compound  symmetry  functional  net moment [μB/atom]
Co3Al2B2  No. 65  r2SCAN meta-GGA  0.32
khoharite (Mg3Fe2Si3O12)  -  r²SCAN+U  0.00
VS3  No. 11  r²SCAN+rVV10  0.03
CaCu2F6  No. 12  r2SCAN meta-GGA  0.00
Tl2MnI2Br4  No. 12  r²SCAN+U+rVV10  0.33
Y2W2O7  No. 12  r²SCAN+U  0.00
Hf2FeCo  No. 123  r2SCAN meta-GGA  0.29
Sc6TcO12  R-3  r2SCAN meta-GGA  0.00